Simulation summary

When an O atom (neighbours Ga at 1.86 Å (which has 4 O), Ga at 1.88 Å (5 O), In at 2.22 Å (6 O)) in amorphous InGaZnO4 (cooled at 270 K/ps) (defect-free, quenched sample 7, 1 eV broadening, energy scale calibrated to ZnO's measured peak) is calculated with LAK with a full core hole on r²SCAN geometries (remark: not checked against measurements; a learned potential made the glass), the absolute height of the 1st of 3 peaks in the oxygen K-edge absorption spectrum is 1.53 Mb, the O K-edge XAS peak cross-section (peak 2 of 3) is 0.63 Mb and the O K-edge absorption cross section at the 3rd of 3 peaks is 0.42 Mb.